DFT results

HfO2 (space group Pca21), N on O's site next to Si on Hf's site
functional: PBE0
binding energy Eb (N_O••• + Si_Hf× → (N_O–Si_Hf)•••, energy released on pairing): 2.35 eV
binding energy Eb (N_O• + Si_Hf× → (N_O–Si_Hf)•, energy released on pairing): 1.33 eV
binding energy Eb (N_O′ + Si_Hf× → (N_O–Si_Hf)′, energy released on pairing): 0.38 eV